## NaRaP in P63/mmc, (10-11) surface
r²SCAN results
remark: may be polar
E_surf: 0.6 J/m2

## As2Sb2Se3(10-17) slab in R-3m
r²SCAN+D4 results
E_surf: 0.4 J/m2

## FeMoCl6 in P-62m, (11-20) surface
r²SCAN+U+rVV10 results
E_surf: 0.1 J/m2

## HgCd2TeSe2 in Imm2, (100) surface
r²SCAN results
E_surf: 0.3 J/m2

## BaNaO6ReTa(10-10) slab in P63mc
r²SCAN results
E_surf: 1.2 J/m2

## Ti2VGa in P-6m2, (10-12) surface
r²SCAN results
E_surf: 2.0 J/m2

## Fe4SiV2Zn(112) slab in P4/mmm
r²SCAN results
E_surf: 2.3 J/m2

## BiSnTe3(0001) slab in P-31m
r²SCAN+rVV10 results
E_surf: 0.1 J/m2

## P3N5 (triphosphorus pentanitride) in Pna21, (210)-oriented surface
r²SCAN results
E_surf: 1.3 J/m2

## Co2Ga3(0001) slab in P-3m1
r²SCAN results
E_surf: 1.6 J/m2

## Cu3Ni2(01-11) slab in P-3m1
r²SCAN results
E_surf: 1.9 J/m2

## Cr2GeC in P63/mmc, (10-13) surface, no spin
GGA-PBEsol results
E_surf: 2.1 J/m2

## Ge2K2LiRbSi2(010) slab in Pnma
r²SCAN results
E_surf: 0.4 J/m2

## CeSm2Ru2 in C2/c, (021) surface
r²SCAN results
E_surf: 1.0 J/m2

## GeSSe2(10-11) slab in P3221
r²SCAN results
E_surf: 0.3 J/m2

## Mn4PdPt3(213) slab in I4/mmm
r²SCAN+rVV10 results
E_surf: 2.3 J/m2

## Hf12Zr3CrC16 in Im-3m, (110) surface
r²SCAN results
E_surf: 3.0 J/m2

## VO(AsO4) in Cc, (130) surface
r²SCAN results
remark: may be polar
E_surf: 0.4 J/m2

## half-Heusler AsIrTi(111) slab
r²SCAN results
remark: may be polar
E_surf: 1.8 J/m2

## ZnMn4O5 in I-4, (210) surface
r²SCAN+U results
E_surf: 1.1 J/m2

## Cu2LiNbS4(001) slab in I-4
r²SCAN results
E_surf: 0.2 J/m2

## As2O3 in Pna21, (100) surface
r²SCAN+rVV10 results
E_surf: 0.1 J/m2

## Hf2Mn3Si(11-21) slab in P63/mmc
r²SCAN results
E_surf: 2.2 J/m2

## Li4MoO5(1-10) slab in P-1
r²SCAN results
E_surf: 0.7 J/m2